PbGeTeSe (space group R3m) by r²SCAN with spin-orbit coupling → CB-edge spin splitting Δc from r2SCAN 100 meV, r2SCAN k-linear spin-splitting coefficient at the CBM 2.02 eV Å, Rashba-like share of the spin pattern at the bottom of the conduction band (r2SCAN meta-GGA) 95 %, uniaxial spin fraction at the CB edge (r2SCAN) 65 %, overall uniaxial spin fraction at the conduction band minimum in r²SCAN 53 %, r2SCAN VBM valley splitting 0.000 meV